Computed values

H<sub>i</sub>-C<sub>Si</sub> in 3C-SiC (3C polytype, charge 0, spin 1/2, about C3v symmetry, nucleus: Si with 4 C at 1.87 to 1.95 Å, 3.06 Å from the atom with the most spin, mean of 6 alike) was studied in HSE06, where its integrated spin magnetization in the atom's Voronoi volume equals 0.017 electrons, its atomic s spin population ρ<sub>s</sub> (PAW sphere) equals 0.001 electrons, its site-projected net spin of p character (PAW sphere) equals 0.005 electrons and its N<sub>d</sub>↑ − N<sub>d</sub>↓ in the atom's PAW sphere equals 0.002 electrons.
Within DD-PBE0 on HSE06 geometries, W<sub>Hf</sub>-Ca<sub>Hf</sub> in m-HfO<sub>2</sub> (charge -2, spin 1, about C1 symmetry, nucleus: Hf with 7 O at 1.97 to 2.30 Å, 3.39 Å from the atom with the most spin) is found to have an integrated spin magnetization in the atom's Voronoi volume of 0.015 electrons.